formula & case & functional & remark & result \\
\hline
ligand exchange reaction [TiO(H2O)5]²⁺ + H4SiO4 → [Ti(H3SiO4)(OH)(H2O)4]²⁺ + H2O in water & ligand, in any protonation state: silicate & LC-ωPBE-D3(BJ)/SMD//B3LYP-D4 with no outer waters & not checked against measurements, and ωB97M-V/SMD's mean absolute error on binding constants is 8.1 log units & common logarithm of the reaction equilibrium constant at 25 °C -1.0 \\
ligand exchange between [B(OH)4]⁻ and C2H4O2 yielding [B(C2H3O2)(OH)3]⁻ and H2O in aqueous solution & ligand, in any protonation state: acetate & LC-ωPBE-D3(BJ)/SMD//B3LYP-D4 with no outer waters & not checked against measurements, and ωB97M-V/SMD's mean absolute error on binding constants is 8.1 log units & common logarithm of the reaction equilibrium constant at 25 °C 3.0 \\
reaction [As(OH)3] + C2H4O2 ⇌ [As(C2H3O2)(OH)2] + H2O in aqueous solution & ligand, in any protonation state: acetate & PBE0-D3(BJ)/SMD//B3LYP-D4 with 12 explicit outer waters & not checked against measurements, and ωB97M-V/SMD's mean absolute error on binding constants is 1.8 log units; a structure keeps a stray imaginary mode & common logarithm of the reaction equilibrium constant at 25 °C -1.4 \\
the aqueous equilibrium [WOF5]⁻ + HF ⇌ [WF6(OH)]⁻ & - & ωB97M-V/C-PCM//B3LYP-D4 with no outer waters & not checked against measurements, and ωB97M-V/SMD's mean absolute error on binding constants is 8.1 log units & common logarithm of the reaction equilibrium constant at 25 °C -12.8 \\
the aqueous equilibrium [Sb(OH)3] + HF ⇌ [SbF(OH)2(H2O)] & - & r²SCAN-D4/SMD//B3LYP-D4 with no outer waters & not checked against measurements, and ωB97M-V/SMD's mean absolute error on binding constants is 8.1 log units & common logarithm of the reaction equilibrium constant at 25 °C 5.7 \\
ligand exchange between [BF3(OH)]⁻ and HF yielding [BF4]⁻ and H2O in aqueous solution & - & ωB97M-V/SMD//B3LYP-D4 with 12 explicit outer waters plus a DLPNO-CCSD(T) correction found without them & not checked against measurements, and ωB97M-V/SMD's mean absolute error on binding constants is 1.8 log units & common logarithm of the reaction equilibrium constant at 25 °C 3.3 \\
aqueous equilibrium [MoO3(OH)]⁻ + C2H4O3 ⇌ [MoO2(C2H2O3)(OH)(H2O)]⁻ & ligand, in any protonation state: glycolate & DLPNO-CCSD(T)/CBS//B3LYP-D4 plus ωB97M-V/SMD solvation with no outer waters & not checked against measurements, and ωB97M-V/SMD's mean absolute error on binding constants is 8.1 log units & common logarithm of the reaction equilibrium constant at 25 °C 1.4 \\
the aqueous equilibrium [TaO(OH)3(H2O)2] + C4H7NO4 ⇌ [Ta(C4H5NO4)(OH)3] + 3 H2O & ligand, in any protonation state: L-aspartate & ωB97M-V/C-PCM//B3LYP-D4 with no outer waters & not checked against measurements, and ωB97M-V/SMD's mean absolute error on binding constants is 8.1 log units & common logarithm of the reaction equilibrium constant at 25 °C 13.2 \\
reaction [Hf(OH)2(H2O)6]²⁺ + HF ⇌ [HfF(OH)(H2O)5]²⁺ + 2 H2O in aqueous solution & - & r²SCAN-D4/SMD//B3LYP-D4 with no outer waters & not checked against measurements, and ωB97M-V/SMD's mean absolute error on binding constants is 8.1 log units & common logarithm of the reaction equilibrium constant at 25 °C 12.4 \\
the aqueous equilibrium [WO2Cl(OH)(H2O)2] + Cl⁻ + H⁺ ⇌ [WO2Cl2(H2O)2] + H2O & - & ωB97M-V/C-PCM//B3LYP-D4 with no outer waters and a literature proton hydration energy & not checked against measurements, and ωB97M-V/SMD's mean absolute error on binding constants is 8.1 log units & common logarithm of the reaction equilibrium constant at 25 °C -2.8 \\
reaction [RuOF3(OH)(H2O)] + HF ⇌ [RuOF4(H2O)] + H2O in aqueous solution & - & ωB97M-V/SMD//B3LYP-D4 with no outer waters & not checked against measurements, and ωB97M-V/SMD's mean absolute error on binding constants is 8.1 log units & common logarithm of the reaction equilibrium constant at 25 °C -6.9; standard reaction Gibbs energy at 25 °C 39.1 kJ mol⁻¹ \\
the aqueous equilibrium [SiO2(OH)2]²⁻ + H4SiO4 ⇌ [SiO(H2SiO4)(OH)2]²⁻ + H2O & ligand, in any protonation state: silicate & LC-ωPBE-D3(BJ)/SMD//B3LYP-D4 with no outer waters & not checked against measurements, and ωB97M-V/SMD's mean absolute error on binding constants is 8.1 log units & common logarithm of the reaction equilibrium constant at 25 °C 10.5 \\
complexation of aqueous As(OH)3 by C2H2O4 to form As(C2O4)(OH) plus 2 H2O & ligand, in any protonation state: oxalate & DLPNO-CCSD(T)/CBS//B3LYP-D4 plus ωB97M-V/SMD solvation with no outer waters & not checked against measurements, and ωB97M-V/SMD's mean absolute error on binding constants is 8.1 log units & common logarithm of the reaction equilibrium constant at 25 °C 1.3 \\
ligand exchange between [B(OH)4]⁻ and H2O2 yielding [B(HO2)(OH)3]⁻ and H2O in aqueous solution & ligand, in any protonation state: peroxide & ωB97M-V/SMD//B3LYP-D4 with 12 explicit outer waters & not checked against measurements, and ωB97M-V/SMD's mean absolute error on binding constants is 1.8 log units & common logarithm of the reaction equilibrium constant at 25 °C 0.5; standard reaction Gibbs energy at 25 °C -2.9 kJ mol⁻¹ \\
reaction [Si(C6H4O2)2(OH)2]²⁻ + C6H6O2 ⇌ [Si(C6H4O2)3]²⁻ + 2 H2O in aqueous solution & ligand, in any protonation state: catecholate & PBE0-D3(BJ)/SMD//B3LYP-D4 with 12 explicit outer waters & not checked against measurements, and ωB97M-V/SMD's mean absolute error on binding constants is 1.8 log units & common logarithm of the reaction equilibrium constant at 25 °C 9.9 \\
reaction [SnF2(OH)2(H2O)2] + HF ⇌ [SnF3(OH)(H2O)2] + H2O in aqueous solution & - & ωB97M-V/C-PCM//B3LYP-D4 with no outer waters & not checked against measurements, and ωB97M-V/SMD's mean absolute error on binding constants is 8.1 log units & common logarithm of the reaction equilibrium constant at 25 °C 5.4 \\